First-principles data

crystal & case & theory & remark & result \\
\hline
amorphous In-Ga oxide (In:Ga = 1:5) & In atom (bonded to 5 O; to 6 O without the defect; 2.52 Å from the defect) at interstitial H (charge -1; as a hydroxyl; nearest metals Ga at 2.4 Å, Ga at 2.4 Å, In at 2.5 Å, In at 2.6 Å and Ga at 3.0 Å) & HSE06 on r²SCAN geometries & such values missed their lab check, which had only other elements; a learned potential made the glass; metals trap two of the electrons, and in HSE06 such forms are almost never as stable as charge +1 & ¹¹⁵In quadrupolar coupling constant C_Q -277 MHz \\
amorphous In-Ga-Zn oxide (In:Ga:Zn = 3:1:2) & In atom (bonded to 5 O at 2.07 to 2.23 Å), defect-free, quenched sample 5 & r²SCAN with semicore states & such values missed their lab check, which had only other elements; a learned potential made the glass & ¹¹⁵In quadrupolar coupling constant C_Q 357 MHz \\
amorphous In-Ga oxide (In:Ga = 1:1) & In atom (neighbours O at 2.04, 2.06, 2.09 and 2.23 Å; H at 1.87 Å; nearest metal Ga at 3.00 Å; 1.87 Å from the defect) at an O vacancy holding one H (charge +1; as H on metal; the missing O was bonded to 3 In; nearest metals In at 2.0 Å, In at 2.1 Å, In at 2.5 Å, Ga at 3.2 Å and In at 3.5 Å) & HSE06 on r²SCAN geometries & such values missed their lab check, which had only other elements; a learned potential made the glass & ¹¹⁵In quadrupolar coupling constant C_Q 263 MHz; EFG asymmetry parameter η 0.22 \\
amorphous InGaZnO4 of low density (5.53 g/cm³) & In atom (bonded to 6 O; to 5 O without the defect; 3.80 Å from the defect) at interstitial H (charge -1; as H on metal; nearest metals Ga at 1.6 Å, Zn at 1.7 Å, Ga at 3.1 Å, Ga at 3.1 Å and Ga at 3.1 Å) & LAK on r²SCAN geometries & such values missed their lab check, which had only other elements; a learned potential made the glass; usually not the lowest form at this charge & ¹¹⁵In quadrupolar coupling constant C_Q 275 MHz \\
amorphous InGaZnO_x (In/Ga/Zn molar ratio 5/1/3) & In atom (bonded to 5 O; 3.76 Å from the defect) at interstitial H (charge -1; as H on metal; nearest metals In at 1.8 Å, In at 2.3 Å, In at 2.4 Å, Zn at 2.7 Å and In at 3.4 Å) & HSE06 on r²SCAN geometries & such values missed their lab check, which had only other elements; a learned potential made the glass; usually not the lowest form at this charge; includes a lasting rearrangement of the glass; the sign means little, as η is near 1 & ¹¹⁵In quadrupolar coupling constant C_Q 259 MHz \\
amorphous InGaZnO_x (In/Ga/Zn molar ratio 10/1/1) & In atom (bonded to 5 O and 1 H; to 5 O without the defect; 1.95 Å from the defect) at an O vacancy holding two H (charge 0; as two H on metals; the missing O was bonded to 3 In and 1 Zn; nearest metals In at 2.1 Å, In at 2.2 Å, Zn at 2.3 Å, In at 3.1 Å and In at 3.2 Å) & HSE06 on r²SCAN geometries & such values missed their lab check, which had only other elements; a learned potential made the glass & ¹¹⁵In quadrupolar coupling constant C_Q -193 MHz \\
amorphous InGaZnO_x (In/Ga/Zn molar ratio 3/1/1) & In atom (bonded to 5 O; 2.06 Å from the defect) at an O vacancy (charge 0; the missing O was bonded to 3 In and 1 Ga; nearest metals In at 2.1 Å, In at 2.1 Å, Ga at 2.2 Å, In at 2.4 Å and In at 2.6 Å) & r2SCAN & such values missed their lab check, which had only other elements; a learned potential made the glass; it may ionize in a larger cell & ¹¹⁵In quadrupolar coupling constant C_Q -207 MHz; EFG asymmetry parameter η 0.82 \\
amorphous InGaZnO_x (In/Ga/Zn molar ratio 2/3/1) & In atom (bonded to 6 O at 2.08 to 2.29 Å), defect-free, melt-quenched sample 1 & LAK on r²SCAN geometries & such values missed their lab check, which had only other elements; a learned potential made the glass & ¹¹⁵In quadrupolar coupling constant C_Q -237 MHz \\
amorphous InGaZnO_x (In/Ga/Zn molar ratio 2/1/2) & In atom (bonded to 5 O; 2.50 Å from the defect) at an O vacancy holding one H (charge +1; as H on metal; the missing O was bonded to 3 In and 1 Ga; nearest metals Ga at 1.8 Å, In at 2.4 Å, In at 2.5 Å, In at 2.5 Å and Ga at 3.6 Å) & LAK on r²SCAN geometries & such values missed their lab check, which had only other elements; a learned potential made the glass & ¹¹⁵In quadrupolar coupling constant C_Q -260 MHz \\
amorphous In-Ga-Zn oxide (In:Ga:Zn = 1:1:2) & In atom (bonded to 6 O at 2.06 to 2.30 Å), defect-free, quenched sample 1 & r2SCAN & such values missed their lab check, which had only other elements; a learned potential made the glass; the sign means little, as η is near 1 & ¹¹⁵In quadrupolar coupling constant C_Q 183 MHz; EFG asymmetry parameter η 0.96 \\
amorphous ternary oxide containing indium and gallium in a mole ratio of 3 to 1 & In atom (bonded to 4 O; to 5 O without the defect; 2.26 Å from the defect) at an O vacancy (charge 0; the missing O was bonded to 3 In; nearest metals In at 1.8 Å, In at 2.2 Å, In at 2.3 Å, In at 2.8 Å and Ga at 3.8 Å) & HSE06 on r²SCAN geometries & such values missed their lab check, which had only other elements; a learned potential made the glass & ¹¹⁵In quadrupolar coupling constant C_Q 252 MHz \\
amorphous In-Ga-Zn oxide (In:Ga:Zn = 2:2:1) & In atom (with a share of the trapped electrons; neighbours O at 2.11, 2.13 and 2.18 Å; nearest metal In at 2.87 Å; 6.32 Å from the defect) at interstitial H (charge -1; as a hydroxyl; nearest metals Ga at 2.6 Å, In at 2.6 Å, Ga at 2.6 Å, In at 2.7 Å and Ga at 3.1 Å) & r2SCAN & such values missed their lab check, which had only other elements; a learned potential made the glass; it may ionize in a larger cell; metals trap two of the electrons, and in HSE06 such forms are almost never as stable as charge +1 & ¹¹⁵In quadrupolar coupling constant C_Q -284 MHz; EFG asymmetry parameter η 0.12 \\